PBEsol run on LiTi2S4 [Fd-3m], neutral Ti-on-Li antisite, 28-atom cell (remark: doubtful) finished: density of states within about 0.4 eV of the Fermi energy = 0.694 states/eV per atom
PBEsol run on tetragonal SrEuSi4 [I-4m2] (remark: doubtful) finished: density of states within about 0.4 eV of the Fermi energy = 1.018 states/eV per atom
r²SCAN+D3(BJ) run on trigonal platinum ditelluride (PtTe2) [P-3m1], Se substituting for Te, 1 in 18 finished: density of states within about 0.4 eV of the Fermi energy = 0.343 states/eV per atom
LDA (VWN) run on hexagonal ZrNb2 [P-6m2] finished: density of states within about 0.4 eV of the Fermi energy = 1.275 states/eV per atom
PBE run on monoclinic Hf2Zr3N5 [C2/m] finished: density of states within about 0.4 eV of the Fermi energy = 0.326 states/eV per atom
LDA run on hexagonal dimanganese phosphide (Mn2P) [P-62m], As substituting for P (site 2 of 2), 16.7% As finished: density of states within about 0.4 eV of the Fermi energy = 1.030 states/eV per atom, spin polarization P close to the Fermi level = 18.86 %, total spin moment per cell = 19.89 μ_B, maximum site-projected spin moment = 2.593 μ_B
r2SCAN run on tetragonal Nb5Ge3 [I4/mcm], Bi substituting for Ge (9-fold site), 16.7% Bi finished: density of states within about 0.4 eV of the Fermi energy = 0.474 states/eV per atom
LDA run on orthorhombic nickel germanide, (010) surface, 6.9 Å film finished: density of states within about 0.4 eV of the Fermi energy = 0.521 states/eV per atom
r2SCAN run on orthorhombic Hf3AlC [Cmcm] finished: density of states within about 0.4 eV of the Fermi energy = 0.491 states/eV per atom
PBE run on tetragonal diplatinum silicide (Pt2Si) [I4/mmm], neutral Pt-on-Si antisite defect, 24-atom cell finished: density of states within about 0.4 eV of the Fermi energy = 0.404 states/eV per atom
PBE run on hexagonal Pt4Ge3Si3 [P-6m2] finished: density of states within about 0.4 eV of the Fermi energy = 0.316 states/eV per atom
AM05 run on VTiCN [R3m] finished: density of states within about 0.4 eV of the Fermi energy = 0.423 states/eV per atom
PBE run on hexagonal nickel(II) sulfide, Au substituting for Ni, 16.7% Au finished: density of states within about 0.4 eV of the Fermi energy = 0.732 states/eV per atom
RPBE run on tetragonal Pt5Au3 [I4/mmm], Pd substituting for Au (next to 4 Au and 8 Pt), 1 in 12 finished: density of states within about 0.4 eV of the Fermi energy = 0.962 states/eV per atom
r2SCAN run on orthorhombic TiTa3C4 [Pmmm] finished: density of states within about 0.4 eV of the Fermi energy = 0.291 states/eV per atom
rSCAN run on ZrNb3Si2C6 [P3m1], N substituting for C (site 5 of 6), 4.17% N finished: density of states within about 0.4 eV of the Fermi energy = 0.263 states/eV per atom